Computed values

PbH₂ (lead(II) hydride) in P4₁2₁2 by DFT (LDA) → calculated bandgap energy 1.3 eV
SnCuGd in P6₃mc, uniaxial [11̄00] strain of +2%, laterally clamped by DFT (PBEsol) → calculated bandgap energy 0.0 eV